Relaxed structures from a DFT study of randomly placed Lu atoms on Si sites in LuSi (Cmcm); 6.2 per 100 lattice sites, or 12% of the Si sites

They can include metastable forms, forms that only their symmetry keeps from distorting, and reference structures, such as a clean host or a free molecule. Many lattices were held, and may come from another functional. Learned potentials proposed many of the starting structures, and made any amorphous part.

A periodic cell (108 Lu and 84 Si atoms), relaxed in PBEsol with the lattice free:
192
Lattice="-14.2381 5.2215 0.0565 -4.0231 -10.4435 -11.7762 -4.0685 -10.3211 11.683" pbc="T T T"
Si -6.146 -9.608 -10.741
Lu -14.214 -6.631 -10.687
Si -16.354 -5.919 -8.859
Lu -8.182 -8.92 -8.757
Lu -4.113 -8.923 -8.826
Si -12.161 -5.907 -8.823
Si -10.262 -11.189 -8.67
Si -6.153 -11.146 -8.734
Lu -12.342 -8.787 -8.402
Lu -14.333 -6.438 -7.138
Lu -10.073 -6.695 -7.015
Lu -16.24 -1.483 -6.952
Lu -6.074 -6.687 -6.917
Si -12.159 -4.367 -6.938
Si -8.081 -4.438 -6.95
Si -16.269 -4.347 -6.901
Lu -8.118 -11.881 -6.812
Si -10.185 -9.675 -6.776
Si -6.08 -9.581 -6.844
Lu -12.258 -11.902 -6.743
Lu -14.636 -9.463 -6.66
Lu -18.175 -6.606 -6.749
Si -18.004 -9.501 -6.535
Si -3.969 -6.039 -5.074
Si -14.208 -0.819 -5.11
Si -6.012 -11.257 -4.963
Lu -3.983 -8.955 -4.968
Lu -12.41 -6.312 -5
Si -8.101 -6.047 -5.01
Lu -10.11 -3.829 -5.001
Lu -6.045 -3.792 -5.016
Lu -14.204 -3.736 -4.992
Si -10.136 -11.35 -4.884
Lu -8.096 -8.985 -4.92
Lu -10.143 -14.168 -4.847
Lu -6.003 -14.138 -4.805
Lu -12.17 -9.265 -4.754
Si -16.05 -5.992 -4.847
Si -14.28 -11.33 -4.749
Si -18.2 -11.179 -4.664
Lu -16.267 -8.851 -4.415
Lu -12.173 -1.77 -3.419
Lu -5.933 -6.739 -3.228
Si -6.006 -9.657 -3.07
Si -8.057 -4.517 -3.078
Si -3.969 -4.427 -3.129
Lu -8.192 -1.575 -3.108
Lu -13.418 0.967 -3.105
Lu -8.034 -11.925 -3.008
Si -10.097 -9.792 -3.045
Lu -10.088 -6.8 -3.009
Lu -18.202 -6.637 -2.95
Si -16.15 -4.348 -2.979
Lu -16.129 -1.44 -3.027
Lu -10.168 -16.843 -2.928
Si -16.317 -14.769 -2.878
Si -12.214 -14.792 -2.938
Si -8.093 -14.771 -2.9
Lu -12.194 -11.949 -2.886
Si -12.122 -4.555 -2.934
Lu -4.121 -1.53 -2.948
Lu -16.237 -11.89 -2.775
Lu -20.339 -11.834 -2.846
Si -18.317 -9.588 -2.782
Si -14.164 -9.695 -2.745
Lu -14.223 -6.759 -2.604
Lu -1.691 -3.693 -1.474
Lu -8.398 1.513 -1.42
Lu -8.181 -9.18 -1.289
Lu -3.937 -8.84 -1.287
Lu -11.908 -8.898 -1.172
Si -3.998 -5.869 -1.164
Lu -6.068 -3.697 -1.157
Si -16.329 -16.374 -1.055
Si -6.012 -11.162 -1.104
Si -13.828 -0.839 -1.141
Si -6.277 -0.792 -1.065
Si -12.177 -16.311 -0.986
Si -8.125 -16.324 -0.985
Lu -14.251 -14.138 -0.992
Lu -10.138 -14.108 -1.015
Lu -6.082 -14.097 -1.024
Si -10.086 -11.283 -1.047
Lu -16.306 -8.864 -1.012
Si -16.257 -5.907 -0.981
Lu -10.033 -3.898 -0.993
Lu -14.106 -3.684 -0.999
Lu -10.688 -0.787 -0.987
Lu -8.112 -19.224 -0.878
Lu -18.324 -14.058 -0.933
Si -14.177 -11.309 -0.939
Si -18.316 -11.16 -0.922
Lu -7.826 -6.241 -0.892
Si -12.077 -5.948 -0.937
Si -2.169 -0.852 -0.816
Lu -12.389 1.728 -0.42
Lu -16.039 -1.519 0.547
Lu -6.093 -9.177 0.844
Lu -10.162 -17.018 0.881
Lu -14.216 -16.811 0.906
Si -16.274 -14.679 0.913
Si -12.158 -14.704 0.904
Si -8.104 -14.738 0.91
Lu -12.069 -11.85 0.918
Lu -16.253 -11.793 0.935
Lu -8.05 -11.838 0.897
Si -9.999 -9.582 0.931
Si -18.295 -9.531 0.931
Lu -14.013 -9.341 0.92
Lu -18.294 -6.604 0.93
Si -16.366 -4.319 0.927
Lu -3.45 -3.947 0.88
Si -20.363 -14.606 1.014
Lu -20.36 -11.771 0.958
Lu -14.213 -6.353 0.956
Si -12.114 -4.288 1.009
Lu -6.707 0.982 1.005
Lu -10.142 -6.644 1.129
Si -8.106 -4.38 1.104
Lu -8.23 -1.557 1.066
Lu -4.32 -1.106 1.083
Si -10.007 0.909 1.125
Lu -5.768 -6.172 1.177
Si -14.629 0.912 1.217
Lu -14.418 3.799 1.157
Lu -12.468 -1.423 1.337
Si -12.142 -16.323 2.819
Si -8.131 -16.343 2.813
Lu -14.197 -14.099 2.809
Lu -10.117 -14.086 2.821
Lu -6.08 -14.079 2.808
Lu -18.288 -14.002 2.81
Si -14.168 -11.296 2.787
Si -10.05 -11.195 2.847
Si -18.314 -11.126 2.8
Lu -12.422 1.594 2.823
Si -6.061 -11.126 2.851
Lu -16.326 -8.852 2.876
Si -16.295 -5.921 2.853
Si -12.162 -5.875 2.918
Lu -14.295 -3.647 2.917
Lu -11.906 -8.826 2.978
Lu -3.461 -6.052 2.981
Si -8.037 -5.897 3.022
Lu -10.17 -3.636 2.999
Si -10.22 -0.727 3.019
Lu -4.011 -9.05 3.079
Lu -8.145 -8.838 3.058
Si -14.557 -0.772 3.072
Lu -6.076 -3.651 3.177
Lu -1.834 -3.508 3.502
Si -14.098 -9.635 4.506
Lu -14.277 -6.692 4.524
Lu -16.234 -11.83 4.65
Si -8.092 -14.762 4.725
Lu -12.122 -11.882 4.708
Si -18.299 -9.566 4.728
Lu -8.046 -11.885 4.789
Si -10.098 -9.674 4.828
Lu -10.124 -6.646 4.809
Si -6.094 -9.613 4.918
Lu -18.27 -6.652 4.878
Si -16.203 -4.392 4.925
Si -12.257 -4.395 4.894
Lu -6.084 -6.649 5.034
Si -8.183 -4.34 5.011
Lu -12.363 -1.507 4.968
Si -4.04 -4.379 5.103
Lu -16.129 -1.451 5.359
Lu -16.021 -8.843 6.219
Si -14.191 -11.236 6.537
Lu -12.205 -9.201 6.644
Lu -6.024 -14.117 6.651
Si -10.125 -11.267 6.71
Lu -8.244 -8.883 6.682
Lu -3.959 -8.898 6.701
Si -6.088 -11.223 6.764
Si -16.154 -6.018 6.761
Si -8.206 -5.951 6.882
Lu -10.276 -3.763 6.923
Lu -14.295 -3.67 6.943
Lu -12.477 -6.243 6.96
Si -4.075 -5.93 6.972
Si -14.495 -9.619 8.435
Si -10.2 -9.612 8.689
Lu -6.201 -9.409 8.788
Lu -18.321 -6.374 8.878
Si -16.344 -4.247 8.946
Lu -10.128 -6.657 8.954
Lu -14.61 -6.681 9.078
Lu -8.329 -8.774 10.865
Si -16.403 -5.762 10.95

A periodic cell (108 Lu and 84 Si atoms), relaxed in PBEsol with the lattice free:
192
Lattice="-0.0144 0.0164 15.6382 -14.2847 5.2813 0.0199 -6.0019 -15.5152 -0.0118" pbc="T T T"
Lu -16.346 -11.466 0.62
Si -14.1 -9.427 0.872
Lu -10.04 -9.36 0.873
Lu -12.265 -1.374 0.946
Lu -14.209 1.029 0.948
Si -7.954 -14.733 1.018
Lu -12.246 -11.793 1.042
Si -18.165 -9.304 1.032
Lu -14.182 -6.529 1.014
Lu -10.155 -6.332 0.985
Si -12.242 -4.232 0.964
Lu -8.177 -1.383 1.011
Si -6.172 0.829 1.039
Lu -10.259 1.079 1.002
Lu -14.094 4.037 1.042
Lu -7.954 -11.829 1.137
Si -3.969 -4.407 1.134
Lu -16.314 -1.363 1.103
Lu -4.003 -1.44 1.061
Si -16.182 -4.311 1.199
Si -8.147 -4.277 1.158
Si -6.147 -9.562 1.276
Lu -6.218 -6.677 1.413
Lu -18.388 -6.503 1.425
Lu -14.554 -11.225 2.91
Si -1.911 -0.805 2.908
Lu -4.087 1.477 2.899
Lu -5.915 -14.044 2.969
Si -10.186 -11.085 3.035
Si -18.022 -10.978 2.997
Lu -16.219 -8.677 2.994
Si -12.214 -5.88 2.957
Lu -14.19 -3.596 3.029
Lu -10.223 -3.626 2.983
Si -6.088 -0.813 2.954
Si -14.234 -0.719 3.041
Si -10.189 -0.733 3.043
Lu -3.996 -8.884 3.102
Lu -12.244 -8.816 3.075
Si -4.011 -5.973 3.053
Si -8.232 -5.901 3.074
Si -16.189 -5.83 3.079
Lu -6.079 -3.691 3.071
Lu -2.021 -3.71 3.116
Lu -8.013 1.32 3.146
Si -6.106 -11.146 3.156
Lu -8.128 -8.846 3.205
Lu -12.171 1.613 3.24
Si -7.956 -14.726 4.743
Lu -3.985 -1.487 4.763
Lu -14.165 3.79 4.814
Lu -8.154 -11.807 4.95
Lu -14.178 -6.562 4.937
Lu -10.252 -6.621 4.873
Lu -6.117 -6.627 4.898
Si -4.015 -4.419 4.925
Si -12.197 -4.305 4.919
Si -8.196 -4.349 4.923
Lu -8.182 -1.459 4.915
Lu -16.214 -1.394 4.945
Si -6.008 0.706 4.908
Si -14.211 0.831 4.945
Lu -12.163 -11.812 5.024
Si -10.212 -9.574 4.969
Si -14.238 -9.479 5.011
Si -6.077 -9.533 4.989
Si -18.244 -9.419 4.976
Lu -18.264 -6.518 4.971
Si -16.186 -4.272 4.979
Lu -12.194 -1.41 4.984
Si -10.157 0.813 5.009
Lu -10.321 3.745 5.216
Lu -9.863 -14.037 6.513
Si -1.961 -0.835 6.641
Si -3.988 -6.082 6.74
Lu -1.929 -3.739 6.745
Lu -6.079 -14.089 6.823
Si -6.093 -11.189 6.808
Lu -8.154 -8.897 6.81
Lu -3.983 -8.945 6.795
Si -8.222 -6.012 6.753
Si -16.193 -5.914 6.833
Lu -6.085 -3.906 6.798
Lu -10.205 -3.657 6.837
Si -10.166 -11.162 6.913
Si -14.219 -11.018 6.929
Lu -16.251 -8.787 6.929
Lu -12.193 -8.813 6.894
Si -12.191 -5.901 6.854
Lu -14.16 -3.636 6.864
Si -10.178 -0.757 6.913
Si -14.199 -0.722 6.887
Lu -12.236 1.528 6.886
Lu -8.167 1.551 6.899
Si -12.338 4.471 6.942
Lu -6.095 -0.87 7.135
Si -6.076 -9.58 8.635
Lu -6.105 -6.68 8.594
Si -3.912 -4.488 8.551
Si -8.221 -4.439 8.643
Lu -3.69 -1.609 8.629
Lu -18.299 -6.555 8.684
Lu -10.205 -6.6 8.726
Si -16.18 -4.318 8.657
Lu -16.234 -1.407 8.682
Si -8.207 -14.618 8.845
Lu -8.138 -11.787 8.789
Si -18.349 -9.453 8.806
Si -10.111 -9.455 8.774
Si -14.228 -9.391 8.846
Lu -14.172 -6.538 8.807
Si -12.188 -4.295 8.815
Lu -12.226 -1.38 8.838
Si -14.297 0.895 8.797
Si -10.237 0.884 8.831
Lu -14.418 3.829 8.815
Lu -10.283 3.803 8.821
Lu -12.202 -11.434 8.88
Lu -8.413 -1.529 8.926
Lu -5.381 1.347 8.893
Lu -5.983 -3.852 10.172
Lu -3.912 -8.846 10.282
Si -4.004 -5.964 10.453
Si -8.205 -5.879 10.55
Si -6.021 -11.088 10.552
Lu -8.038 -8.838 10.623
Si -16.237 -5.879 10.577
Lu -5.891 -0.894 10.641
Lu -6.103 -14.075 10.705
Si -14.279 -11.035 10.698
Lu -16.292 -8.809 10.706
Lu -2.108 -3.711 10.666
Lu -14.277 -3.634 10.704
Lu -10.169 -3.643 10.723
Si -14.334 -0.75 10.682
Si -12.357 4.425 10.719
Si -10.062 -10.976 10.832
Lu -12.117 -8.753 10.759
Si -12.162 -5.876 10.762
Si -2.156 -0.762 10.827
Si -10.26 -0.669 10.768
Lu -12.313 1.522 10.757
Lu -8.17 1.54 10.758
Lu -9.829 -13.805 11.264
Lu -6.144 -6.655 12.1
Lu -18.31 -6.749 12.256
Lu -12.281 -11.749 12.463
Si -16.497 -4.325 12.513
Si -4.309 -4.35 12.468
Lu -16.478 -1.436 12.55
Lu -7.764 -11.7 12.645
Si -18.32 -9.52 12.599
Si -14.219 -9.433 12.56
Lu -14.288 -6.506 12.614
Lu -7.528 -4.108 12.645
Lu -12.307 -1.37 12.639
Si -14.428 0.815 12.613
Lu -16.257 -11.711 12.664
Lu -5.294 -9.443 12.736
Si -9.982 -9.244 12.653
Si -12.232 -4.247 12.677
Si -10.22 0.917 12.673
Lu -14.368 3.752 12.705
Lu -10.054 -6.398 12.774
Lu -8.233 -1.174 12.769
Si -6.082 0.83 12.75
Si -7.913 -14.706 12.893
Lu -4.02 -1.476 12.968
Lu -12.317 1.593 14.327
Lu -10.11 -11.273 14.434
Lu -12.262 -8.679 14.397
Si -14.134 -10.969 14.527
Lu -16.208 -8.899 14.523
Lu -7.708 -8.662 14.537
Lu -2.245 -3.767 14.459
Si -14.452 -0.756 14.523
Si -12.348 4.497 14.483
Lu -4.757 -6.014 14.567
Si -12.222 -5.786 14.63
Lu -14.372 -3.654 14.605
Si -10.277 -0.673 14.584
Lu -8.063 1.649 14.551
Lu -5.895 -13.982 14.706
Lu -16.773 -5.951 14.682
Lu -10.127 -3.568 14.668
Si -6.143 -0.64 14.738
Si -5.801 -11.095 14.835
Si -7.865 -5.764 14.811
Si -1.93 -0.839 14.762
Lu -4.048 1.299 14.787
Lu -6.057 -3.403 15.158
Lu -4.01 -8.808 15.257

A periodic cell (108 Lu and 84 Si atoms), relaxed in PBEsol with the lattice free:
192
Lattice="0.0384 10.4421 -11.5496 -0.0817 -10.4626 -11.5678 -16.4517 -0.0942 -0.031" pbc="T T T"
Si -14.546 0.654 -22.171
Si -2.249 0.787 -22.01
Lu -10.42 0.879 -21.794
Si -10.288 -1.387 -20.381
Si -5.993 -0.694 -20.256
Si -14.559 -0.95 -20.222
Lu -0.084 1.466 -20.165
Lu -7.956 1.589 -20.166
Si -2.074 -0.788 -20.084
Lu -12.77 1.49 -20.131
Lu -4.017 1.578 -19.993
Si -10.451 0.559 -18.786
Lu -10.351 3.478 -18.824
Lu -8.134 -1.399 -18.578
Lu -6.053 3.726 -18.491
Lu -12.49 -1.66 -18.443
Lu -4.087 -1.535 -18.255
Si -14.558 0.607 -18.275
Si -6.07 0.725 -18.306
Lu -14.438 3.641 -18.338
Lu -2.075 3.761 -18.269
Lu -0.094 -1.512 -18.239
Si -2.065 0.807 -18.154
Lu -8.511 1.205 -16.946
Si -10.395 -1 -16.744
Si -6.139 -0.83 -16.47
Lu -12.363 1.136 -16.543
Lu -8.328 4.215 -16.546
Si -16.509 -6.084 -16.418
Lu -14.519 -3.868 -16.366
Lu -2.09 -3.74 -16.352
Si -14.483 -1.002 -16.377
Si -4.157 4.368 -16.397
Si -0.019 4.394 -16.409
Si -12.484 -6.169 -16.323
Si -8.304 -6.202 -16.306
Si -4.106 -6.052 -16.324
Lu -10.506 -3.946 -16.294
Lu -6.108 -3.839 -16.342
Si -2.116 -0.823 -16.285
Lu -0.039 1.424 -16.285
Lu -4.162 1.461 -16.333
Lu -11.946 4.191 -16.193
Lu -8.305 -1.884 -15.162
Si -10.171 0.44 -14.832
Lu -12.308 -1.625 -14.561
Lu -14.573 3.493 -14.559
Lu -2.024 -6.588 -14.477
Si -8.311 -4.592 -14.522
Si -12.493 -4.517 -14.455
Si -14.386 0.594 -14.509
Lu -6.977 0.877 -14.48
Lu -2.039 3.708 -14.457
Si -16.442 5.851 -14.503
Si -4.041 5.889 -14.487
Si -12.455 6.317 -14.533
Lu -10.392 -6.783 -14.392
Lu -14.512 -6.599 -14.418
Si -0.088 -4.366 -14.42
Si -4.116 -4.294 -14.437
Lu -0.057 -1.48 -14.403
Lu -4.247 -1.402 -14.4
Si -2.13 0.797 -14.396
Si -8.164 5.98 -14.424
Lu -6.16 -6.577 -14.346
Lu -6.126 3.838 -14.298
Lu -9.685 3.14 -14.221
Lu -3.711 -8.539 -12.795
Lu -12.187 4.218 -12.784
Lu -9.578 -0.943 -12.665
Lu -12.184 1.13 -12.674
Lu -10.344 6.745 -12.661
Lu -12.487 -8.965 -12.562
Lu -10.401 -3.924 -12.612
Lu -6.282 -3.648 -12.596
Si -14.388 -0.93 -12.586
Lu -16.448 1.337 -12.569
Lu -8.597 -8.813 -12.525
Si -12.467 -6.05 -12.53
Si -0.101 -5.954 -12.476
Si -8.269 -5.948 -12.505
Si -4.106 -5.797 -12.528
Lu -14.498 -3.814 -12.546
Lu -2.092 -3.658 -12.511
Si -2.127 -0.777 -12.508
Lu -4.227 1.442 -12.48
Si -16.415 4.255 -12.541
Si -4.036 4.329 -12.479
Lu -2 6.507 -12.517
Lu -14.459 6.588 -12.512
Lu -6.008 6.561 -12.508
Si -5.614 9.234 -12.493
Si -6.406 -0.764 -12.378
Si -14.492 9.481 -12.434
Si -8.19 4.606 -12.347
Lu -0.302 -8.868 -12.236
Lu -8.173 1.737 -11.878
Lu -5.836 -9.465 -10.914
Lu -14.522 -6.789 -10.679
Lu -6.166 -6.426 -10.656
Si -12.457 -4.439 -10.686
Si -8.295 -4.337 -10.662
Lu -12.312 -1.548 -10.671
Si -14.348 0.668 -10.678
Lu -7.955 9.267 -10.743
Lu -2.136 -6.623 -10.566
Lu -10.341 -6.508 -10.641
Si -0.078 -4.371 -10.588
Si -4.13 -4.285 -10.613
Lu -4.163 -1.436 -10.584
Lu -0.03 -1.45 -10.643
Si -2.08 0.807 -10.615
Lu -14.434 3.584 -10.581
Lu -1.995 3.684 -10.576
Si -16.434 5.868 -10.571
Si -12.437 5.852 -10.597
Lu -12.399 8.811 -10.57
Si -10.287 0.63 -10.476
Lu -6.074 3.714 -10.497
Si -4.01 5.851 -10.538
Lu -0.08 8.923 -10.501
Si -6.108 0.726 -10.397
Lu -10.267 3.624 -10.389
Lu -3.98 8.725 -10.274
Lu -8.113 -1.525 -10.24
Lu -8.297 6.317 -10.238
Si -12.5 -6.011 -8.775
Lu -14.467 -3.828 -8.764
Si -14.398 -0.946 -8.812
Lu -16.424 1.339 -8.775
Si -0.069 -6.039 -8.673
Si -8.223 -5.93 -8.732
Si -4.101 -5.918 -8.685
Lu -10.377 -3.793 -8.748
Lu -6.151 -3.72 -8.696
Lu -2.084 -3.716 -8.664
Si -2.073 -0.841 -8.729
Lu -12.358 1.36 -8.701
Si -16.431 4.269 -8.669
Si -10.339 -0.896 -8.623
Lu -4.091 1.442 -8.607
Si -8.192 4.026 -8.613
Si -12.452 4.237 -8.641
Si -4.025 4.332 -8.6
Lu -10.712 6.45 -8.556
Lu -14.421 6.556 -8.631
Lu -2.005 6.643 -8.638
Lu -5.798 6.752 -8.579
Si -6.098 -0.859 -8.538
Lu -8.233 1.291 -8.52
Si -8.227 -4.328 -6.905
Lu -16.457 -1.596 -6.885
Si -14.387 0.639 -6.869
Si -2.033 0.776 -6.874
Si -12.443 -4.539 -6.834
Si -4.1 -4.39 -6.752
Si -0.044 -4.425 -6.793
Lu -12.392 -1.583 -6.827
Lu -8.251 6.052 -6.836
Lu -8.265 -1.508 -6.75
Lu -4.076 -1.491 -6.727
Si -10.354 0.728 -6.703
Lu -14.43 3.608 -6.709
Lu -10.364 3.612 -6.655
Lu -2.001 3.732 -6.726
Si -3.989 5.957 -6.664
Si 0.004 6.03 -6.71
Si -6.126 0.769 -6.643
Lu -6.071 3.659 -6.624
Si -12.472 5.861 -6.623
Lu -0.042 1.541 -5.183
Si -14.447 -0.911 -4.964
Lu -14.477 -3.849 -4.914
Lu -6.203 -3.823 -4.903
Lu -10.296 -3.697 -4.856
Si -6.252 -0.873 -4.877
Si -2.003 -0.794 -4.884
Lu -12.402 1.391 -4.881
Lu -3.938 1.458 -4.86
Lu -2.047 -3.769 -4.823
Si -10.351 -0.871 -4.844
Lu -8.327 1.364 -4.832
Lu -4.193 -1.755 -3.315
Si -1.66 0.936 -3.065
Lu -0.03 -1.602 -2.982
Lu -12.444 -1.402 -2.905
Si -10.38 0.703 -2.925
Lu -14.781 0.843 -2.884
Lu -8.248 -1.56 -2.829
Lu -6.118 0.783 -2.673
Lu -2.538 -0.816 -1.112
Si -10.338 -0.758 -0.969
